Simulation summary

| compound | space group | case | theory | remark | d_min(La–P), q = 0 [Å] | La dopant offset from the lattice site at q = 0 [Å] |
|---|---|---|---|---|---|---|
| ordered Ga0.25Al0.75P | No. 215 | Ga-site La, alloy with ordered site occupancies | HSE | this charge state isn't settled | 2.75 | 0.10 |